Simulation summary

In5GaAs3Sb3 (space group Pmm2, #25); SCAN0 (remark: doubtful); computed VBM–CBM gap 0.21 eV
Cu7Pd3 (space group C2/m, #12), ε_[001] = -1.2%, uniaxial; HSE06 hybrid DFT; computed VBM–CBM gap 0.00 eV
SnZnCa2BaSiO8 (space group P3, #143); HSE06 hybrid DFT; computed VBM–CBM gap 4.57 eV
NiPd2RuSi4 (space group Pm, #6); HSE06 hybrid DFT; computed VBM–CBM gap 0.00 eV
Co4MnTe6 (space group R-3, #148), (0001) plane strained biaxially by -2%; HSE06 hybrid DFT (remark: not the ground state); computed VBM–CBM gap 0.00 eV
PtPdFe4B4 (space group P4/m, #83), non-spin-polarized; HSE06 hybrid DFT; computed VBM–CBM gap 0.00 eV
CuMnTi4 (space group P4/mmm, #123); DFT-LDA; computed VBM–CBM gap 0.00 eV
Cd3S2Se (space group P6_3mc, #186); DD-r²SCANH; computed VBM–CBM gap 2.02 eV